Calculated properties

EV93 run on ScSbS3 (No. 11), two-dimensional crystal, 1L finished: EA = 4.28 eV
r²SCAN run on Nb3AsP2 (No. 43), (010) surface, 14.3 Å thick film finished: EA = 3.91 eV
HSE06+D3 run on SiSSe (P21/c), sheet, 3 layers (remark: doubtful: the cell may not be fully relaxed) finished: EA = 2.97 eV
r2SCAN+rVV10 run on barium chromium nitride Ba3CrN3 (No. 176), (0001) surface, 5.4 Å thick film finished: EA = 1.80 eV
LDA run on Hg5S2Te3 (No. 119), (100) surface, 4.4 Å thick film (remark: doubtful: the cells may differ in a second way, such as a distortion that only some of them made, so their differences needn't come from the stated change) finished: EA = 4.49 eV
HSE06 run on Ba2H3I (P-3m1), (11-20) surface, 11.1 Å film finished: EA = 0.90 eV
PBEsol run on beryllium oxide BeO (No. 216), (110) surface, 8.1 Å thick film finished: EA = 1.48 eV; vs experiment: BeO (P63mc): electron affinity 1.5 eV
HISS+SOC run on CdMgSeTe (No. 160), (11-20) surface, 6.6 Å thick film finished: EA = 3.24 eV